Calculated properties

DFT (PBEsol) run on Ag2 Cd1 S2 Se2 Si1 (C2, No. 5), +1.6% isotropic strain within the (001) plane finished: volume = 23.4 Å^3/atom
rev-vdW-DF2 run on Pt3 S1 Se4 Te1 (P3m1, No. 156) finished: volume = 20.8 Å^3/atom
PET-OMAD-S (machine-learned potential) run on Ta-V-Pd compound Ta6V2Pd (Immm, No. 71) finished: volume = 16.3 Å^3/atom
DFT (r2SCAN) run on Ge2 Pt7 Si2 (P3m1, No. 156) finished: volume = 16.5 Å^3/atom
MACE-MPA-0 (machine-learned potential) run on NaSeO4 (P-1) finished: volume = 15.2 Å^3/atom
DFT (r2SCAN) run on Mn-Ga-Al-In compound Mn2Ga2AlIn (Amm2, No. 38) (remark: doubtful) finished: volume = 17.7 Å^3/atom
DFT-LDA run on Al3N2Sb (Immm) (remark: doubtful: it relaxed to a cell whose proportions differ from the given one's by over 8%) finished: volume = 13.9 Å^3/atom
DFT (r2SCAN) run on Ca-Cd compound CaCd (Pnma, No. 62) finished: volume = 29.8 Å^3/atom
DFT (r2SCAN) run on Pd-Au-Cd compound Pd5AuCd2 (I4/mmm, No. 139) finished: volume = 16.3 Å^3/atom
rev-vdW-DF2 run on Ti2SnS6 (P-3m1) finished: volume = 20.3 Å^3/atom
vdW-DF3-opt1 run on LaZr2Pb (Cmcm) finished: volume = 27.5 Å^3/atom
HSE06+D3 run on C6 N6 O3 (P2_1, No. 4), pressurized to 2 GPa finished: volume = 11.7 Å^3/atom
DFT (PBEsol) run on Ta-Ru-In compound Ta8Ru3In (P4/mmm, No. 123) finished: volume = 16.9 Å^3/atom
PET-OMat-S (machine-learned potential) run on IrAu3 (Pm-3m) finished: volume = 16.9 Å^3/atom
DFT (r2SCAN) run on Sc-Ta-Ga compound ScTa2Ga4 (I4/mmm, No. 139), -1.5% isotropic strain within the (001) plane finished: volume = 16.7 Å^3/atom
r2SCAN+D3(BJ) run on Mo2VReS8 (molybdenum vanadium rhenium sulfide) (Imm2, No. 44), +2.4% isotropic strain within the (010) plane finished: volume = 18.2 Å^3/atom
DFT (r2SCAN) run on Pb2FeTaO6 (lead iron tantalum oxide) (Pmm2, No. 25) (remark: not the ground state) finished: volume = 13.2 Å^3/atom
DFT (r2SCAN) run on FeCu7 (Fm-3m) finished: volume = 11.7 Å^3/atom
DFT (r2SCAN) run on LaPtAlGe (Cmcm), +2% uniaxial strain along [010] finished: volume = 21.1 Å^3/atom
PET-OMAD-S (machine-learned potential) run on Ba2CuO3 (barium copper oxide) (Immm, No. 71), -2.4% isotropic strain within the (001) plane finished: volume = 16.2 Å^3/atom
BEEF-vdW run on HgInGa4Te8 (mercury indium gallium telluride) (P-42m, No. 111) finished: volume = 34.8 Å^3/atom
rev-vdW-DF2 run on TiTe3 (titanium telluride) (P2_1/m, No. 11), uniaxial strain ∥ [100]: -1.5% finished: volume = 26.6 Å^3/atom
MS1 run on Ba2InO3Br (P4/nmm) finished: volume = 20.7 Å^3/atom
DFT (PBEsol) run on CaSc2FeSe6 (R-3) finished: volume = 22.4 Å^3/atom